DFT results

[r2SCAN molecular dynamics] bare rutile-type TiO2(110), recoil ejection of O from the surface, T = 0 K, cell area A = 1.15 nm², E_recoil = 8.89 eV, outward and ⊥ surface, outermost O bound to 2 substrate Ti atoms, single trajectory: magnetic moment within the O's atomic spheres (at 5.4 fs) = 0.00 μB, magnetic moment within the O's atomic spheres (at 12.06 fs) = 0.64 μB, magnetic moment within the O's atomic spheres (at 21.29 fs) = 0.96 μB, magnetic moment within the O's atomic spheres (at 31.62 fs) = 1.22 μB, magnetic moment within the O's atomic spheres (at 48.28 fs) = 1.34 μB